Within GGA-PBEsol, aluminum replacing silicon (Al(Si)) in CaF2-type cobalt disilicide (remark: not checked against measurements) is found to have an isotropic principal value of the elastic dipole (positive if it expands the crystal) of 3.7 eV.
Within transition-state theory on rev-vdW-DF2//r2SCAN+rVV10 (no better than guessing on published processes), the initial uptake of MoCl5 after the inhibitor butanal (100 Pa; a full layer wherever it stays) on bare C54-TiSi2(001) versus amorphous SiO2 with 4.1 OH per nm² (precursor at 10 Pa) (remark: this method missed its lab check on sticking probabilities; first steps on ideal surfaces, not a film's selectivity; one patch of a glass that a learned potential made; the slab has a lower form; this approach missed its lab check on selectivity) is found to have a log10 of the uptake rate on TiSi2(001) over that on SiO2 (250 °C) of 2.0.
the BNB/Ru(0001) adsorption system was studied in rev-vdW-DF2, where its net Bader charge on the adsorbate equals -0.35 e, its work function change on adsorption (one adsorbate per 1.02 nm²) equals 0.08 eV and its highest harmonic wavenumber of the adsorbate equals 1259 cm-1.
An O atom (bonded to 2 Ga and 1 Zn; 2.96 Å from the defect) at interstitial H (charge +1; as a hydroxyl; nearest metals Ga at 2.5 Å, Ga at 2.6 Å, In at 2.9 Å, In at 3.3 Å and Zn at 3.5 Å) in amorphous phase of In-Ga-Zn-O with 1:3:2 cation stoichiometry was studied in LAK on r2SCAN geometries (remark: such values missed their lab check; a learned potential made the glass; the sign means little, as η is near 1), where its quadrupole coupling C_Q of ¹⁷O equals 4.49 MHz.
Within harmonic transition-state theory on r2SCAN+rVV10//rev-vdW-DF2, detachment of NO from surface-bound Co(NO), with both NO and Co staying adsorbed, on Co(0001) (remark: the same calculation in rev-vdW-DF2 missed its lab check on barriers) is found to have a log10 of the backward rate constant in s⁻¹ (300 °C, per site at unit coverages) of 11.4.
Within r2SCAN with HSE06 band edges, an interstitial tungsten atom (W(i)) in C-type yttrium oxide (remark: a lower state may be missing; spin-orbit coupling matters here, and is left out; less sure for a partly filled d or f shell; a charge may not be stable; the host's gap may be too narrow) is found to have a transition level above valence band (+2/+1) of 3.36 eV and a transition level below conduction band (+2/+1) of 2.30 eV.
Within r²SCAN, gallium replacing magnesium (Ga(Mg)) in cubic MgO (magnesium oxide) [No. 225] (in its lowest form at each charge) (remark: not checked against measurements) is found to have a transition level above valence band (+1/-1) of 4.91 eV, a pressure coefficient of the transition level's height above the valence band (+1/-1) of 46 meV/GPa and a pressure coefficient of the transition level's depth below the conduction band (+1/-1) of 15 meV/GPa.
An In atom (bonded to 5 O; 3.35 Å from the defect) (the higher in coupling of 2 such) at an O vacancy holding one H (charge +1; as H on metal; the missing O was bonded to 1 In and 3 Zn; nearest metals Zn at 1.9 Å, Zn at 2.3 Å, In at 2.6 Å, Zn at 2.9 Å and Ga at 3.2 Å) in amorphous InGaZnO4 (cooled at 270 K/ps) was studied in r²SCAN (remark: such values missed their lab check, which had only other elements; a learned potential made the glass; includes a lasting rearrangement of the glass), where its quadrupole coupling C_Q of ¹¹⁵In equals 294 MHz and its field-gradient asymmetry η equals 0.29.